DFT results

trigonal Pd2Co3Fe (11-20) (P3m1, trigonal), slab thickness = 7.8 Å / LDA (remark: doubtful: it includes the strain energy of another functional's geometry) / surface energy 2.6 J/m2
BaZrF6 (Cmme), (110) surface, 6.3 Å film / BEEF-vdW / calculated smallest direct gap 6.325 eV
ScInGa2N4 (C2/m), neutral Ga vacancy, 32-atom cell / r2SCAN / mean outward shift of the defect site's first shell of neighbours 0.172 Å / largest shift of a host atom 0.224 Å
rhombohedral MgB (11-20) (R-3m, rhombohedral), slab thickness = 6.2 Å / WC / work function 4.1 eV